Computed values

clean W(110), reaction SiH3(NSi2H6) → SiH2(NSi2H6)* + H* at a full inhibitor layer of (dimethylamino)trimethylsilane (bound by SiMe3(NMe2) → SiC5H14N* + ½ H2; 2.0 per nm²), less one molecule per cell,, supercell area of 1.48 nm² by r2SCAN+rVV10 → interatomic distance between the reacting silicon and hydrogen atoms at the transition state 2.05 Å, interatomic distance between the reacting silicon and tungsten atoms at the transition state 2.51 Å, interatomic distance between the reacting hydrogen and tungsten atoms at the transition state 1.78 Å